HfWN₂ (space group P6̄), ε_biax = -0.8% in the (101̄0) plane by PBEsol => cell volume per atom 11 Å³ per atom
V₄Zn₄Co (space group I4/mmm) by OFR2 => computed band gap 0.0 eV